{"formula": "ZnO(0001)B with a Pd2Si(0001) overlayer, coincidence cell 2", "xc": "r²SCAN+rVV10 with HSE06 band edges", "remark": "this method failed a lab check: a barrier's change between two metals on one substrate", "Φ_Bn [eV]": 0.137, "Φ_Bp [eV]": 2.38}
{"formula": "ZnO(11-20)/cubic ZnS(100) junction", "xc": "r²SCAN+rVV10 with HSE06 band edges", "valence-band offset (ZnO minus ZnS) [eV]": -0.464, "conduction-band offset (ZnO minus ZnS) [eV]": -1.35, "lab value": "the interface of ZnS with ZnO: valence band offset = 1.7 eV (ZnS's edge is the higher, film, 298 K, UPS), conduction band offset = 2.15 eV (ZnS's edge is the higher, film, 298 K, derived from measured valence offset and band gaps, UPS plus band gaps)"}